| compound | space group | case | theory | remark | result |
|---|---|---|---|---|---|
| MgNbRh2 | P4/mmm | - | optB86b-vdW | doubtful: it includes the strain energy of another functional's geometry | formation energy -0.46 eV/atom |
| wurtzite BeO | P63mc | +2% uniaxial strain along [1-100], other dimensions held | SG4 | - | strain-induced change in total energy 3.422 meV per atom; applied uniaxial stress (σ > 0 for tension) 8.370 GPa |
| CdInPS | R3m | - | rev-vdW-DF2 | - | V/N 26.3 A^3/atom |
| Ta8In | I4/mmm | - | PET-OMat-S (machine-learned potential) | - | formation energy 0.04 eV/atom |